DFT (r2SCAN) predicts that Cu8TeSe3S4 (P1) has a DOS within ~0.4 eV of E<sub>F</sub> of 0.207 states/eV per atom.
DFT (PBEsol) gives neutral antisite Ru on the Ga sublattice (next to 3 Ru and 6 Sc) in hexagonal GaRuSc (#189) (27 atoms per supercell) a DOS within ~0.4 eV of E<sub>F</sub> of 0.602 states/eV per atom.
DFT (r2SCAN) gives a (1 1 0) slab of tetragonal AuZnZr<sub>2</sub> (#123) (film 4.4 angstroms in thickness) a DOS within ~0.2 eV of E<sub>F</sub> of 1.755 states/eV per atom.
AM05 gives hexagonal Ba<sub>2</sub>Br<sub>3</sub>I<sub>3</sub>Pb (#189) a hole effective mass (harmonic mean over directions) of 0.781 m_e, a G<sub>H</sub> of 14.45 GPa, a Young's modulus E in the Hill approximation of 37.39 GPa, an elastic stiffness c11 of 49.74 GPa, an elastic stiffness c12 of 21.22 GPa and an elastic stiffness c13 of 22.91 GPa.
DFT (r2SCAN) gives monoclinic C<sub>4</sub>HfW<sub>3</sub> (#12) a cell parameter a of 10.33 Å, a length of lattice vector b of 3.114 Å, a lattice parameter c of 5.473 Å, a density of 14.87 g/cc, an average nearest-neighbour interatomic distance of 2.157 Å and a β (conventional cell) of 99.08 deg.
hybrid DFT (HSE06) predicts that orthorhombic Al<sub>2</sub>BiO<sub>8</sub>Sb (#65) has a calculated gap between the highest occupied and lowest unoccupied levels of 2.108 eV.
DFT-LDA predicts that a (1 0 0) slab of monoclinic Al<sub>2</sub>GeLa<sub>8</sub> (#12) (film 8.8 angstroms in thickness) has a calculated E<sub>gap</sub> of 0.00 eV.
DFT (PBEsol) gives Ca substituting for Zr in rock salt zirconium carbide (1 out of 16) an energy of substitution of 4.33 eV.